Simulation summary

- RuSr3C4 [C2/m]: r²SCAN ruthenium electric field gradient (V_zz) -28.6 ×10²¹ V/m², EFG asymmetry (Ru) 0.19, size of the Ru NMR quadrupolar coupling C_Q 318 MHz, max. NQR freq. (Ru) 94.7 MHz
- Au2RbCs [Amm2]: r²SCAN formation energy per atom -0.3 eV atom⁻¹